{"formula": "W monomer on Ru(0001) with a quarter of the first-layer atoms replaced by Si", "xc": "DFT (PBEsol)", "remark": "the added element's arrangement is assumed", "distance to the nearest Ru atom (at the easiest hop's saddle) [Å]": 2.23, "height above the clean surface's outermost atom (at the easiest hop's saddle) [Å]": 1.63, "Bader charge (at the easiest hop's saddle) [e]": 0.39, "magnitude of its Hirshfeld spin moment (at the easiest hop's saddle) [μB]": 0.00}